[LDA] cadmium oxide (Fm-3m, cubic), +1.5% (111) biaxial strain (remark: doubtful): density of states within about 0.2 eV of the Fermi level = 0.047 states/eV per atom
[GGA-PBEsol] Pd2CuAu (P3m1): density of states within about 0.2 eV of the Fermi level = 0.756 states/eV per atom, mean Fermi velocity = 4.208 10⁵ m/s, shear modulus (Hill average) = 54.52 GPa, Young's modulus (Hill average) = 149.0 GPa, elastic constant C11 = 270.6 GPa, elastic constant C12 = 158.6 GPa
[GGA-PBEsol] Co-Pt-Ag-Al compound CoPtAgAl3 (P4mm, tetragonal): density of states within about 0.2 eV of the Fermi level = 0.348 states/eV per atom, spin polarisation near the Fermi level = 0.92 %, largest spin moment on one atom = 0.630 μB
[PBE+D3(BJ)] Ca2N (R-3m), +0.75% biaxial strain in the (0001) plane: density of states within about 0.2 eV of the Fermi level = 0.304 states/eV per atom, mean Fermi velocity = 4.546 10⁵ m/s
[r²SCAN] FeSi-type PtAl: density of states within about 0.2 eV of the Fermi level = 0.193 states/eV per atom
[r²SCAN] hexagonal titanium diboride: density of states within about 0.2 eV of the Fermi level = 0.126 states/eV per atom, Drude plasma energy (mean over directions) = 3.793 eV, Drude plasma energy (in the basal plane) = 3.901 eV, Drude plasma energy (along c) = 3.569 eV, resistivity times mean free path, ρλ (mean over directions) = 21.77 10⁻¹⁶ Ω m², resistivity times mean free path, ρλ (in the basal plane) = 19.99 10⁻¹⁶ Ω m²
[GGA-PBE] B1 scandium arsenide: density of states within about 0.2 eV of the Fermi level = 0.137 states/eV per atom, Drude plasma energy (mean over directions) = 2.887 eV, resistivity times mean free path, ρλ (mean over directions) = 41.93 10⁻¹⁶ Ω m²
[GGA-PBE] Pd-Mg compound PdMg (Pm-3m, cubic), lattice parameters set to PdIn values: density of states within about 0.2 eV of the Fermi level = 0.432 states/eV per atom, mean Fermi velocity = 6.481 10⁵ m/s, Drude plasma energy (mean over directions) = 7.391 eV, resistivity times mean free path, ρλ (mean over directions) = 8.534 10⁻¹⁶ Ω m²